GGA-PBE gives the neutral H interstitial (H_i) in ordered Ga0.5Al0.5P [#115] (32-atom supercell, elemental reference states) a defect formation enthalpy ΔH_f of 1.89 eV.
PET-OMat-S (machine-learned potential) gives ordered PdSi0.5Ge0.5 [#4] a V/N of 15.8 A^3/atom.
GGA-PBEsol gives S substituting for As (SAs) in In3P2As [#119] (1 out of 5) a substitution energy of 0.03 eV.
PET-OMAD-S (machine-learned potential) predicts that ordered In0.25Al0.75(0001) [#194] (7.7 Å thick film) has a surface energy of 0.65 J/m².
GGA-PBE predicts that Ti substituting for Hf (TiHf) in ZrHfCN [#160] (1 out of 7) has a density of states within about 0.4 eV of the Fermi energy of 0.255 states/eV per atom.
PW91 predicts that ordered Zr0.5Hf0.5Ge0.5Si0.5O4 [#47] has a ΔE_f of -2.69 eV atom⁻¹.
rVV10 predicts that As substituting for S (AsS) (next to 3 Hf) in ordered Hf0.5Ti0.5SSe [#156] (1 out of 8) has a substitution energy of 2.53 eV.
DFT-LDA predicts that S substituting for N (SN) in Ga2NP [#115] (1 out of 8) has a substitution energy of -0.74 eV.
GGA-PBEsol predicts that ordered Ba0.5Sr0.5F2(11-20) [#166] (8.6 Å thick film) (remark: doubtful: it includes the strain energy of another functional's geometry) has a surface energy of 0.45 J/m².
r²SCAN gives ordered Zr0.5Ti0.5C [#123] (remark: doubtful: it includes the strain energy of another functional's geometry) a ΔE_f of -0.96 eV atom⁻¹.
PBE0@PBE gives a free-standing 2D crystal of α-PbO [#129] (layer count 2) an E_vac − E_CBM of 1.67 eV.
r²SCAN predicts that chalcopyrite MgSiN2(110) [#122] (9.8 Å thick film) (remark: doubtful: it includes the strain energy of another functional's geometry) has a surface energy of 2.28 J/m².
revPBE gives Cs2Te3 [Cmc21] a hole effective mass (harmonic mean over directions) of 1.134 mₑ.
r²SCAN predicts that a neutral Al interstitial in NiAs-type AlAs [P63/mmc] (72-atom cell, As-rich) (remark: doubtful) has a defect formation enthalpy ΔH_f of 1.44 eV.
DFT-LDA predicts that a slab model of the (110) surface of Ga2RuLi (film thickness ~11 Å) has a density of states within about 0.2 eV of the Fermi energy of 0.463 states/eV per atom.
r²SCAN predicts that Sn3SeTe2 [#12] has a closest atom–atom distance of 3.027 Å.
PET-OMAD-S (machine-learned potential) gives Nb3TiC2N2 [#156] a B_0 of 263 GPa.
GGA-PBEsol predicts that Al5Ni2(100) [#12] (8.9 Å thick film) has a surface energy of 1.21 J/m².
PBE+D3 predicts that a sheet of Sb2S3 has an electron effective mass m* of 0.21 mₑ.
HSE06@PBE gives a free-standing 2D crystal of Mo2WS2Se4 [#8] (1 layer thick) a theoretical E_g^dir of 2.185 eV.
GGA-PBEsol gives Lu substituting for Ba (LuBa) in SnZrBa2O6 [#123] (1 out of 6) a substitution energy of 1.38 eV.
GGA-PBE predicts that GaAgKCsF6 [#216] has an electron effective mass m* of 0.46 mₑ.
Measurements on GeBi2Te4 (R-3m) find a band gap of 0.2 eV (0 K). HSE gives GeBi2Te4 [#160] (remark: doubtful: the step to a band edge, which was taken from another method's bands, may not hold here) a theoretical band gap of 0.47 eV.
MACE-MPA-0 (machine-learned potential) predicts that Ti2Nb2Co3Ru [Fmmm] (remark: doubtful: it relaxed to a cell whose proportions differ from the given one's by over 8%) has a Voigt–Reuss–Hill shear modulus of 42.03 GPa, a VRH Young's modulus of 116.8 GPa and a highest Γ-point phonon frequency of the simulation cell of 238.6 cm^-1.
GGA-PBEsol predicts that a slab model of the (110) surface of ordered Ga0.5Al0.5N (approximately 10 Å thick, {100} in cubic notation, with yttrium replacing the outermost aluminum) has a valence band maximum below the vacuum level of 4.71 eV.
MACE-MPA-0 (machine-learned potential) gives Cu2Co(11-20) [#164] (5.0 Å thick film) a surface energy of 1.82 J/m².
r²SCAN+rVV10 gives a free-standing 2D crystal of BiSbTe3 [#12] (layer count 2) a theoretical E_g^dir of 0.596 eV.
DFT-LDA predicts that ZnHgCdTe3(010) [#44] (6.9 Å thick film) (remark: doubtful: it includes the strain energy of another functional's geometry) has a surface energy of 0.34 J/m².
MACE-MPA-0 (machine-learned potential) predicts that a neutral O vacancy (site 1 of 2) in In2GaAlO6 [R3] (40-atom cell, from the pure elements) has a defect formation enthalpy ΔH_f of 5.03 eV.
DFT-LDA predicts that In3Sc6Y6Si2N13 [#1] (pair in the far arrangement) (remark: doubtful: it includes the strain energy of another functional's geometry) has a pairwise interaction energy ΔE_int (positive = repulsive) of -0.779 eV.
r²SCAN predicts that AlIn2P2Sb(010) [#44] (10.7 Å thick film) has an average nearest-neighbour interatomic distance of 2.524 Å, a geometric slab thickness excluding atomic radii of 9.263 Å and a closest atom–atom distance of 2.392 Å.
GGA-PBEsol gives InB2P3 [#44] a density of states within about 0.2 eV of the Fermi energy of 0.057 states/eV per atom.